Computed values

## polar orthorhombic (Pca21) ZrO2 with V on 6.25% of the cation sites and N on 3.12% of the anion sites, stress-free, one quasi-random Zr30V2O62N2 cell, single domain, axis 1 the long one and 3 along the polarization as counted from fluorite
PBEsol results
remark: not checked against measurements
piezoelectric strain constant d31: -5.8 pm/V
piezoelectric strain constant d32: -3.4 pm/V
piezoelectric strain constant d15: -6.4 pm/V
piezoelectric strain constant d24: 10.2 pm/V

## wurtzite-type GaN with calcium substituted on 25% and niobium on 12.5% of the cation sites, fully relaxed, single Ga30Ca12Nb6N48 SQS, single domain
LDA results
remark: the same calculation in r2SCAN+rVV10 missed its lab check
piezoelectric strain constant d31: -5.2 pm/V
piezoelectric strain constant d15: -9.7 pm/V

## wurtzite-type Zn0.67Mg0.33O containing Sc at 12.5% of cation sites and charge-balancing cation vacancies at 6.25% of cation sites, fully relaxed, single Zn23Mg16Sc6O48 SQS, single domain
r2SCAN results
remark: the same calculation in r2SCAN+rVV10 missed its lab check; uncertain, as one strain is very soft
piezoelectric strain constant d31: -20.2 pm/V
piezoelectric strain constant d15: -6.8 pm/V